Computed values

crystal; case; functional; remark; energy at the Ge site in the second atomic layer of Si₀.₇₅Ge₀.₂₅ relative to the main interface site [eV]; energy at the Si site in the second atomic layer of Si₀.₇₅Ge₀.₂₅ relative to the main interface site [eV]; energy change on moving the impurity from the main interface site to the Ge site in the bulk of Si₀.₇₅Ge₀.₂₅ [eV]; energy change on moving the impurity from the main interface site to the Si site in the bulk of Si₀.₇₅Ge₀.₂₅ [eV]
substitutional Be on Ge or Si sites at the Si₀.₇₅Ge₀.₂₅/Si(110) interface; areal density 1.19 × 10¹⁴ cm⁻²; DFT-r2SCAN; the alloy is an ordered stand-in; 0.04; 0.00; -0.01; -0.04